{"formula": "isolated system of one neutral titanium atom and one neutral hafnium atom", "case": "unrestricted formalism, lowest electronic state obtained", "xc": "scalar-relativistic r2SCAN", "net number of unpaired spins at a separation of 0.7 Å": 0.00, "net number of unpaired spins at a separation of 0.8 Å": 2, "net number of unpaired spins at a separation of 0.9 Å": 2, "net number of unpaired spins at a separation of 1 Å": 2, "net number of unpaired spins at a separation of 1.1 Å": 2, "net number of unpaired spins at a separation of 1.2 Å": 2}
{"formula": "isolated system of one neutral beryllium atom and one neutral osmium atom", "case": "unrestricted formalism, lowest electronic state obtained", "xc": "scalar-relativistic r2SCAN", "net number of unpaired spins at a separation of 0.45 Å": 0.00, "net number of unpaired spins at a separation of 0.5 Å": 0.00, "net number of unpaired spins at a separation of 0.6 Å": 0.00, "net number of unpaired spins at a separation of 0.7 Å": 0.00, "net number of unpaired spins at a separation of 0.8 Å": 0.00, "net number of unpaired spins at a separation of 0.9 Å": 0.00}
{"formula": "isolated system of one neutral phosphorus atom and one neutral mercury atom", "case": "unrestricted formalism, lowest electronic state obtained", "xc": "scalar-relativistic LDA", "remark": "unlike r2SCAN's", "net number of unpaired spins at a separation of 2.2 Å": 1}
{"formula": "isolated system of one neutral silicon atom and one neutral zirconium atom", "case": "unrestricted formalism, lowest electronic state obtained", "xc": "scalar-relativistic r2SCAN", "net number of unpaired spins at a separation of 0.5 Å": 2, "net number of unpaired spins at a separation of 0.6 Å": 2, "net number of unpaired spins at a separation of 0.7 Å": 2, "net number of unpaired spins at a separation of 0.8 Å": 2, "net number of unpaired spins at a separation of 0.9 Å": 2, "net number of unpaired spins at a separation of 1 Å": 2}